DFT results

compound	system	theory	remark	result
Zn on Al's site near the interface of amorphous Al2O3 on amorphous In3GaZn2O8	0.3 Å into the amorphous In3GaZn2O8 from interface 1, at a site bonded to 5 O	TASK	one site in one model; one charge is only metastable; the glass itself may hold the carrier; involves a charge at which the stack's own anions bond to each other; not converged with the cell's size; the same calculation in HSE06 missed its lab check	transition level above valence band of amorphous In3GaZn2O8 (+1/0) -0.32 eV; transition level above valence band of amorphous In3GaZn2O8 (+1/-1) -0.13 eV
substitutional Mg on an In site near the amorphous HfO2/amorphous In3GaZn2O8 interface	6-coordinated site (all O) in amorphous In3GaZn2O8, 1.1 Å away from interface 2	HISS	one site in one model; a metastable level in HSE06; the glass itself may hold the carrier; involves a charge at which the stack's own anions bond to each other; not converged with the cell's size; the same calculation in HSE06 missed its lab check	transition level above valence band of amorphous In3GaZn2O8 (+1/0) 2.25 eV